Calculated properties

## amorphous InGaZnO4, Ga atom (bonded to 4 O at 1.82 to 1.88 Å), defect-free, quenched sample 4
r2SCAN results
remark: such values missed their lab check; a learned potential made the glass
⁷¹Ga quadrupole coupling C_Q (eQV_zz/h): 16.3 MHz
quadrupolar asymmetry parameter ηQ: 0.87